First-principles data

* cubic BaF2 (Fm-3m), initialized in the C2/m phase: BLYP theoretical band-gap energy 6.66 eV; vs observed: band gap = 10.59 eV
* InGa7Se6S2 (P3m1), -2% uniaxial deformation along [11-20]: HSEsol+SOC theoretical band-gap energy 1.84 eV
* LuAu4Sn (P6/mmm): HSE06 theoretical band-gap energy 0.00 eV
* WNi3Ga2 (P4/mmm): HSE06 theoretical band-gap energy 0.00 eV
* KNaLi2Se2 (P4mm), on the lattice of KNaLi2S2: DD-r2SCANH theoretical band-gap energy 4.42 eV
* HgAl4Sb4S (R3m): HSE06 theoretical band-gap energy 1.00 eV
* GeSc2STe3 (R3m), -0.5% biaxial strain in the (0001) plane: r2SCAN theoretical band-gap energy 0.00 eV
* Mg5STe4 (R3m): PBEsol+U theoretical band-gap energy 1.80 eV